Simulation summary

When Cu on C's site in 4H-SiC (P63mc) (4H polytype, quasi-cubic (k) C site, neutral, 3 unpaired electrons, 1e20 defects/cm³, 300 K, relaxation-time approximation) is calculated with r²SCAN + T-matrix and Boltzmann transport (remark: this method missed its lab check; leaves out scattering by the defect's spin or reorientation), the phonon frequency (below which 50% of the heat is carried) is 2.6 THz and the phonon mean free path (below which 50% of the heat is carried) is 1600 nm.